{"compound": "a single Cr adatom at a B step (with a triangular microfacet) of Al(111)", "method": "r²SCAN+rVV10", "remark": "this method missed its lab check on metal adatoms; the adatom is metastable, as it's lower once it enters or rearranges the surface", "adsorption energy at the step's foot, from the free atom (negative if bound) [eV]": -2.849}
{"compound": "a single Pt adatom at an A step (with a square microfacet) of Au(111)", "method": "r²SCAN+rVV10", "remark": "this method missed its lab check on metal adatoms", "adsorption energy at the step's foot, from the free atom (negative if bound) [eV]": -5.162}
{"compound": "a single Co adatom at an A step (with a square microfacet) of Rh(111)", "method": "r²SCAN+rVV10", "remark": "this method missed its lab check on metal adatoms; the slab's magnetism may be an artefact", "adsorption energy at the step's foot, from the free atom (negative if bound) [eV]": -4.852}
{"compound": "Co adatom at a close-packed Pt(100) step", "method": "r²SCAN+rVV10", "remark": "this method missed its lab check on metal adatoms; the program warned about an electronic state", "adsorption energy at the step's foot, from the free atom (negative if bound) [eV]": -5.138}
{"compound": "isolated Ti adatom at the A-type step (square microfacet) of Os(0001)", "method": "r²SCAN+rVV10", "remark": "this method missed its lab check on metal adatoms", "adsorption energy at the step's foot, from the free atom (negative if bound) [eV]": -7.061}
{"compound": "a single Pd adatom at a B step (with a triangular microfacet) of Ti(0001)", "method": "r²SCAN+rVV10", "remark": "this method missed its lab check on metal adatoms", "adsorption energy at the step's foot, from the free atom (negative if bound) [eV]": -5.541}
{"compound": "individual In adatom at the Hf(0001) B-step with triangular microfacets", "method": "RPBE", "remark": "the same calculation in r2SCAN+rVV10 missed its lab check on metal adatoms", "adsorption energy at the step's foot, from the free atom (negative if bound) [eV]": -2.980}
{"compound": "Ag adatom at a close-packed Ni(100) step", "method": "RPBE", "remark": "the same calculation in r2SCAN+rVV10 missed its lab check on metal adatoms", "adsorption energy at the step's foot, from the free atom (negative if bound) [eV]": -2.375}
{"compound": "individual Co adatom at the Ir(111) B-step with triangular microfacets", "method": "DFT (PBEsol)", "remark": "the same calculation in r2SCAN+rVV10 missed its lab check on metal adatoms", "adsorption energy at the step's foot, from the free atom (negative if bound) [eV]": -5.449}
{"compound": "Rh adatom at a close-packed Ag(100) step", "method": "r²SCAN+rVV10", "remark": "this method missed its lab check on metal adatoms; the adatom is metastable, as it's lower once it enters or rearranges the surface", "adsorption energy at the step's foot, from the free atom (negative if bound) [eV]": -3.743}
{"compound": "isolated Zr adatom at the A-type step (square microfacet) of Co(0001)", "method": "RPBE", "remark": "the same calculation in r2SCAN+rVV10 missed its lab check on metal adatoms", "adsorption energy at the step's foot, from the free atom (negative if bound) [eV]": -6.321}
{"compound": "Al adatom at a close-packed Nb(110) step", "method": "DFT (PBEsol)", "remark": "the same calculation in r2SCAN+rVV10 missed its lab check on metal adatoms", "adsorption energy at the step's foot, from the free atom (negative if bound) [eV]": -4.676}